Calculated properties

## BiTaO4 [P2/c]
r²SCAN results
shear modulus: 58 GPa
Young's modulus: 151 GPa